Simulation summary

- HgCaO2 in R-3m, temperature: 300: Boltzmann equation in PET-MAD, on a structure that the potential relaxed and DFT didn't average lattice thermal conductivity at room temperature from the Boltzmann transport equation with a machine-learned potential 13.35 W/m-K, lattice thermal conductivity along the most conductive direction at room temperature from the Boltzmann transport equation with a machine-learned potential 16.47 W/m-K, lattice contribution to the thermal conductivity at room temperature, minimized over direction (Boltzmann equation, ML interatomic potential) 11.79 W/m-K, anisotropy factor κ_lat(max)/κ_lat(min) at room temperature from the BTE with MLIP force constants 1.40, orientation-averaged phonon thermal conductivity at room temperature excluding phonon-isotope scattering (BTE with MLIP force constants) 13.56 W/m-K, average fractional linewidth Γ/ω at room temperature from the phonon BTE with an ML potential 2.26 %
- Bi2MgCs4 in P21/c, temperature: 300: Boltzmann equation in PET-MAD, on a structure that the potential relaxed and DFT didn't average lattice thermal conductivity at room temperature from the Boltzmann transport equation with a machine-learned potential 0.28 W/m-K, lattice thermal conductivity along the most conductive direction at room temperature from the Boltzmann transport equation with a machine-learned potential 0.30 W/m-K, lattice contribution to the thermal conductivity at room temperature, minimized over direction (Boltzmann equation, ML interatomic potential) 0.25 W/m-K, anisotropy factor κ_lat(max)/κ_lat(min) at room temperature from the BTE with MLIP force constants 1.19, orientation-averaged phonon thermal conductivity at room temperature excluding phonon-isotope scattering (BTE with MLIP force constants) 0.28 W/m-K, average fractional linewidth Γ/ω at room temperature from the phonon BTE with an ML potential 7.00 %